{"formula": "MnNi2", "sg": "I41/amd, tetragonal", "xc": "PBEsol+SOC", "density of states within about 0.4 eV of the Fermi energy [states/eV per atom]": 0.988, "highest spin magnetic moment among all atomic sites [μB]": 3.106, "maximum absolute local orbital moment [μB]": 0.027}
{"formula": "Zr3ON", "sg": "R3c, rhombohedral", "xc": "HSE06", "density of states within about 0.4 eV of the Fermi energy [states/eV per atom]": 0.327}
{"formula": "Ta3Mo8", "sg": "C2/m, monoclinic", "case": "tungsten-for-tantalum substitution (WTa) (site 2 of 2), 1 in 9", "xc": "HSE06", "density of states within about 0.4 eV of the Fermi energy [states/eV per atom]": 0.383}
{"formula": "Ca2Cu3NiAs4", "sg": "P-4m2, tetragonal", "case": "neutral vacant copper site (VCu) (5-fold site), 30-atom cell", "xc": "r2SCAN", "density of states within about 0.4 eV of the Fermi energy [states/eV per atom]": 0.412}